DFT results

NiCo4 in Immm; PBEsol+SOC; magnetization M: 1.4 Bohr magnetons per atom
CoRu4Hf5(101) surface in P4/mmm, slab thickness = 6.3 Å; DFT (r2SCAN); average nearest-neighbor distance ⟨dNN⟩: 2.561 angstrom; separation of the film's two opposite outermost atomic planes: 5.519 angstrom; shortest interatomic contact: 2.390 angstrom
AlIn5P5As in Cm, Se_{P} center (site 1 of 5), 1 out of 15; DFT (r2SCAN); unit cell dimension a: 13.79 angstrom; cell length b: 4.168 angstrom; c: 11.78 angstrom; average of the 4 shortest interatomic distances from the doping site: 2.673 angstrom; relative change in volume per atom: 1.338 %
δ′-Ti2N in I41/amd, Rh_{Ti} center, 1 out of 20; DFT (PBEsol); substitution energy: 2.2 eV
Al2Cu3Ag in P3m1; DFT (PBEsol); softest optical mode frequency at q = 0 (negative if unstable): 52.15 cm⁻¹
CaFeSbO5 in C2/c, neutral Xe interstitial, 32-atom cell; DFT (PBEsol); total magnetization of the cell: 0.000 μB; maximum atom-resolved spin moment: 3.654 μB
GaAlTe5 in I-4; DFT (r2SCAN); E_f: -0.3 eV per atom
Mg4As3 in I-43d, V_{As}× center, supercell of 56 atoms, under magnesium-rich conditions; MS0 (remark: doubtful: it includes the strain energy of another functional's geometry); E_form: -1.6 eV
HgMnC4N4Se4 in P1; LC-ωPBE; calculated largest Eg near the Fermi energy: 8.047 eV; calculated electronic gap between occupied and empty levels: 8.047 eV; maximum atom-resolved spin moment: 4.209 μB
Al3GaAs3Sb(11-20) surface in P3m1, slab thickness = 6.1 Å; MS-PBEl; calculated smallest direct gap: 0.902 eV
CuIr2Sc3(100) surface in Cmmm, slab thickness = 6.8 Å; DFT (LDA); vacuum work function: 3.6 eV
AlGaSSe2 in Cc, Al_{Ga}× center, 30-atom host supercell, chemical potentials taken from the elemental phases; DFT (r2SCAN); E_form: -0.9 eV
Ni2Pt2CoSi4(11-20) surface in P3m1, slab thickness = 3.9 Å; r²SCAN+rVV10; vacuum work function: 4.8 eV
Zr2S in P-3m1; N12; near-Fermi-level density of states (DOS, window half-width ≈ 0.4 eV): 0.549 states/eV per atom
InAlAsSb in Pm, Se substituting for Sb (next to 1 Al and 3 In), 1 in 6; DFT (LDA) (remark: doubtful); substitution energy: -0.5 eV
beta-AuTi3 in Pm-3n, Cr_{Ti} center, 1 out of 24; DFT (r2SCAN); degree of spin polarisation around EF: -1.00 %; maximum atom-resolved spin moment: 2.930 μB